| formula | case | method | remark | binding energy (positive if bound) relative to a free NH radical, charge +1 before and after [eV] |
|---|---|---|---|---|
| O vacancy plus added NH near the interface between amorphous SiO2 and the amorphous InGaZnO4 beneath it | within non-crystalline SiO2, 1.6 Å from interface no. 1 | r2SCAN meta-GGA | one site in one model; a nearby site is lower; a lower state of another sort isn't counted; the passivant doesn't stay bonded at the defect; not checked against measurements | 5.42 |